DFT results

Task: estimate the r2SCAN meta-GGA result for Li5SnAs3 [C2/c].
Answer: Sn 5s orbital occupancy per atom 1.3, centroid of the occupied Sn 5s PDOS (E_F = 0) -7.86 eV, Sn 5p orbital occupancy per atom 2.3, As 4s orbital occupancy per atom 1.7, centroid of the occupied As 4s PDOS (E_F = 0) -10.06 eV and As 4p orbital occupancy per atom 4.4